PBEsol at r2SCAN's lattice run on hexagonal GaN, Cd-Si pair (Cd_Ga–Si_Ga), C1 geometry, q = 0 (remark: the defect has a further local mode, which wasn't calculated) finished: mean Si–N distance (defect Si to 4 N neighbours) = 1.781 Å
RPBE at r2SCAN's lattice run on w-AlN, Si-Zn pair (Si_Al–Zn_Al), C1 geometry, q = +1 finished: mean Si–N distance (defect Si to 4 N neighbours) = 1.775 Å